Computed values

According to r²SCAN, MgIr2Si2 (space group Pmmn) has a ΔH$_{f}$ of -0.59 eV atom⁻¹. At the GGA-PBEsol level, GeIn$_{2}$O$_{6}$Zn (space group R3, rhombohedral) shows a ΔH$_{f}$ of -1.64 eV atom⁻¹. At the HSE level, Cd$_{2}$HgMgSe$_{4}$ (space group P3m1, trigonal) shows a ΔH$_{f}$ of -0.80 eV atom⁻¹. According to PET-MAD-S 1.6 (machine-learned potential), CdPb$_{2}$Se$_{4}$Sn (space group P3m1, trigonal) has a ΔH$_{f}$ of -0.47 eV atom⁻¹.